Simulation summary

[r2SCAN] monoclinic Bi3GaO6 (P2_1/c): calculated direct-gap volume deformation potential aV = -0.01 eV, bulk modulus B = 140 GPa
[r2SCAN] tetragonal ZrTi2AuC (P4/mmm): ρλ product along the least favorable axis = 29.2 ×10⁻¹⁶ Ω m²
[HSE06] triclinic Tl2PbAuBr6 (P-1): size of the largest magnetic moment inside any gold atomic sphere = 0.34 μB
[r2SCAN] rhombohedral Mg3Rh3Sb (R-3m): ΔEf = -0.57 eV/atom
[r2SCAN] hexagonal PrRh6Ge4 (P-6m2): ΔEf = -0.77 eV/atom
[r2SCAN+rVV10] monoclinic Rb2Ge3P3 (C2/m): nearest-neighbour bond length d(Ge–P) = 2.32 Å, nearest-neighbour bond length d(Rb–Ge) = 3.39 Å, nearest-neighbour bond length d(Rb–P) = 3.42 Å
[r2SCAN] monoclinic CaGe(BO3)2 (C2/c): energy above hull (E_hull) = 54 meV atom⁻¹, E_coh = 6.09 eV/atom, mass density = 3.76 g cm⁻³
[r2SCAN] tetragonal Sr2Pd5Cu2Bi (P4/mbm): density of states at the Fermi level with spin-orbit coupling = 0.20 per eV per atom
[r2SCAN] hexagonal TmFe6Sn6 (P6/mmm): Bader volume averaged over Tm sites = 15.7 Å^3, Bader volume averaged over Fe sites = 13.6 Å^3, Bader volume averaged over Sn sites = 21.5 Å^3
[r2SCAN] rhombohedral Cs2HfTe3O12 (R-3m): Hf quadrupolar coupling constant CQ (absolute value) = 1115 MHz, highest Hf NQR frequency = 239 MHz, EFG Vzz (Te) = -18.1 ×10²¹ V/m², asymmetry parameter of the electric field gradient at Te = 0.30
[r2SCAN] trigonal ZrNbSnC (P-3m1): EFG Vzz (Zr) = 3.87 ×10²¹ V/m², asymmetry parameter of the electric field gradient at Zr = 0.00, Zr quadrupolar coupling constant CQ (absolute value) = 16.5 MHz, highest Zr NQR frequency = 4.94 MHz, EFG Vzz (Nb) = 0.86 ×10²¹ V/m², asymmetry parameter of the electric field gradient at Nb = 0.00
[r2SCAN] monoclinic Ag2PbGeF8 (P2/m): cell volume per atom = 14.7 Å³ per atom
[r2SCAN] tetragonal YRuIrB2 (I-4m2) (remark: metallic, and in good metals electrons carry most of the heat): B/G = 1.50, speed of longitudinal sound waves = 5.17 km/s, vt = 3.07 km/s, mean sound velocity vm = 3.40 km/s, θD = 416 K, theoretical minimum κL = 1.1 W/m·K
[r2SCAN+rVV10] monoclinic C2H8Li2N8O8 (C2/c): elastic stiffness constant C44 = 6.5 GPa, elastic stiffness constant C55 = 25.4 GPa, elastic stiffness constant C66 = 17.2 GPa, elastic stiffness constant C15 = -28.3 GPa, elastic stiffness constant C25 = -9.1 GPa, elastic stiffness constant C35 = -3.3 GPa
[r2SCAN] orthorhombic Mg2ZrZn (Pmmm): Zn quadrupolar coupling constant CQ (absolute value) = 12.3 MHz, highest Zn NQR frequency = 3.31 MHz
[r2SCAN] monoclinic Rh4Si3Sb (Pm): L* value = 75, a* = 0.00, b* (CIELAB color) = -1, C* (CIELAB color) = 1
[r2SCAN+rVV10] triclinic C25H28O4 (P1): nearest-neighbour bond length d(C–H) = 1.08 Å, nearest-neighbour bond length d(C–O) = 1.23 Å, first-neighbor distance r(C–C) = 1.36 Å
[HSE06] tetragonal Rb3Mn2Cl2F5 (I4/mmm): calculated Eg = 5.60 eV
[r2SCAN+U shifted to the HSE06 gap] Ca2CoNpO6 (P21/c): principal refractive index at 589 nm (axis inclined 7° to c) = 2.25, n (E ∥ b, λ = 589 nm) = 2.27, refractive index at 589 nm nearly normal to the bc plane = 2.27
[r2SCAN] tetragonal BaCuCm2O5 (P4/mbm): conduction-band effective mass = 4.20 m_0
[r2SCAN] CaAg(SO4)2 (P-1): cell volume per atom = 13.2 Å³ per atom
[r2SCAN+rVV10 shifted to the HSE06 gap] monoclinic CsFe4HC13O13 (Cc): calculated onset–gap separation (E_onset − E_gap) = 0.00 eV, photon energy at which the direct absorption coefficient reaches 10 μm⁻¹ = 2.68 eV, optical absorption coefficient for vertical transitions at a wavelength of 589 nm = 0.00 per μm, photovoltaic efficiency limit of a 0.5 μm film from direct optical transitions = 5.5 %
[r2SCAN] orthorhombic Sr3In9Ga2 (Immm): ρλ product along the least favorable axis = 28.7 ×10⁻¹⁶ Ω m²
[r2SCAN] cubic HfCo4Pd (F-43m): EFG Vzz (Hf) = 0.00 ×10²¹ V/m², EFG Vzz (Co) = -3.80 ×10²¹ V/m², asymmetry parameter of the electric field gradient at Co = 0.00, Co quadrupolar coupling constant CQ (absolute value) = 38.6 MHz, highest Co NQR frequency = 8.27 MHz, EFG Vzz (Pd) = 0.00 ×10²¹ V/m²